First-principles data

formula  system  functional  net Bader charge of the adsorbate [e]  adsorption-induced work function change [eV]
SiH(NMe2)3 adsorbed on Ru(0001), with a full layer of H in fcc hollows  adsorbed without dissociation, 0.99/nm²  r2SCAN+rVV10  0.05  -0.69